crystal  symmetry  system  method  calculated band gap [eV]
ZrHfLu$_{2}$N$_{2}$O$_{4}$  C2  -  DD-RSH-CAM+SOC  4.31
VGeS4  I41md  -  DFT (LDA)  0.00
ordered Ga$_{0.2}$Sc$_{0.8}$N  I-4  -  DFT-HSE06  3.89
K$_{2}$LiF$_{3}$ (potassium lithium fluoride)  C2/c  -  DFT-HSE06  7.75
Nb$_{2}$S$_{5}$ (niobium sulfide)  P2$_{1}$/m  -  HLE17  0.70
Ga$_{4}$InN$_{2}$As$_{3}$  R3m  at 6 GPa  DFT-PBEsol  0.00
AuCuGa2Te3Se  Cm  -  DFT-HSE06  0.30
Cs-Rb-Au-Bi compound CsRb$_{3}$Au$_{2}$Bi$_{2}$  Pm  -  DFT-HSE06  1.26
KLa2NbO6  C2/m  -  DFT-HSE06  5.31
Ba-Sr-Mg compound Ba$_{2}$SrMg  P4/mmm  -  HSE12s  0.00
Fe-Co compound Fe$_{2}$Co  P-3m1  +3% biaxial strain in the (0001) plane, other dimensions held  DFT-HSE06  0.00
Rh3Pt6ZnCd2  C2/m  -  HSEsol  0.00
BaGeSb  P-6m2  -  PBEsol+D3(BJ)  0.00
wurtsalt ZrZnN$_{2}$  -  at 10 GPa  CAM-B3LYP  6.20
K$_{4}$IClBr$_{2}$  I-4  +2.25% biaxial strain in the (001) plane  WC  4.11
ordered Ba$_{0.8}$Ca$_{0.2}$Te  I4/mmm  -  rSCAN  1.85
Nb2Ru  I4/mcm  on the lattice of Nb2Fe  HISS  0.00
Ta3Mo5  C2  -  HSEsol  0.00
ZrHf$_{2}$SSe$_{5}$  Cm  -2% biaxial strain in the (001) plane  DD-r2SCANH  1.00
Al$_{3}$InP$_{3}$Sb  P3m1  on the lattice of InGa3P3Sb  GW (G₀W₀@r2SCAN)  1.32
V-W-Cu compound VWCu$_{2}$  Cmmm  on the lattice of VWIr2  DFT (LDA)  0.00
LiNaGeF$_{6}$  P312  -  DFT (LDA)  6.17
HgGaCl$_{4}$ (mercury gallium chloride)  P-1  -  r2SCAN+D3(BJ)  3.19
Ta$_{2}$TiSiC$_{4}$  P3m1  -  DFT (LDA)  0.00
NaMg2InSe2S2  Fmm2  -  DFT-HSE06  3.15
AgMnInTe$_{3}$ (silver manganese indium telluride)  P1  +3% biaxial strain in the (100) plane, other dimensions held  DFT-r2SCAN  0.68
ordered Ga$_{0.625}$Al$_{0.375}$P  P3m1  on the lattice of Ga5Al3As8  LAK  2.00
GeZr2O6  Cm  on the lattice of HfZr2O6  DFT-PBEsol  2.24
Co-Pd compound CoPd$_{5}$  P-62m  -  HSEsol  0.00
GaRbSbH  P3m1  -  DFT (LDA)  0.49
MnHfF$_{6}$ (manganese hafnium fluoride)  P-1  -  GW (G₀W₀@r2SCAN)  7.28
TiW2Co  Imm2  -  DFT-HSE06  0.00